Computed values

With rev-vdW-DF2, we obtain for a parallel bilayer of InSe in AbbA AbbA stacking (at +1% biaxial strain, sites lettered from the bottom, anions in capitals) (remark: not checked against measurements; sensitive to the choice of valence shells) a ΔE vs. AbbA BccB stacking of 94.48 meV per unit cell and a van der Waals gap (distance between facing atomic planes) of 3.771 Å.

With r2SCAN-D4//ωB97X-D3(BJ), we obtain for the gas-phase dissociation nPrCOOH → nPr + HOCO (parent molecule: butyric acid) (remark: not checked against measurements) a bond dissociation energy D_0 of 3.71 eV.